DFT results

1. rhombohedral Sr2ScSbO6 [No. 148]: r2SCAN density 5.578 g/cm^3, nearest-neighbor distance averaged over all atoms 2.108 Å, unit-cell parameter a 5.708 Å, lattice parameter c 13.86 Å, average nearest-neighbor distance at the 6-coordinate Sb site 1.980 Å; vs measured: Sr2ScSbO6 (tetragonal): density = 5.49 g/cm³
2. tetragonal InGaAlBN4 [No. 82]: PBEsol density 5.566 g/cm^3, nearest-neighbor distance averaged over all atoms 1.764 Å, unit-cell parameter a 4.366 Å, lattice parameter c 8.713 Å, average N nearest-neighbor distance 1.624 Å